crystal  symmetry  functional  remark  net spin moment [μ_B/atom]
tetragonal Na2MgIn7  P-4m2  r²SCAN  -  0.00
LaPtPO  P4/nmm  r2SCAN+rVV10  -  0.00
orthorhombic LaNdMn2As2Te2  Pmm2  r2SCAN+rVV10  4f moments left out  0.00
orthorhombic WNiSi  Pnma  r²SCAN  -  0.00
Cu3FeGa2Rh2O9  P-6m2  r2SCAN+U  the magnetic order is undecided  0.10
monoclinic LiAl2H7  C2/c  r²SCAN  -  0.00
triclinic ZrRuO4  P-1  r²SCAN  -  0.01
Fe3IrCd  P2/m  r²SCAN  -  1.81
Ag2RhCO2F6  P-1  r2SCANh  -  0.00
monoclinic TiAu6  C2/m  r²SCAN  -  0.00
hexagonal beryllium nitride  -  r²SCAN  -  0.00
orthorhombic Mn2Zn3Sb4  Cmce  r2SCAN+rVV10  -  0.00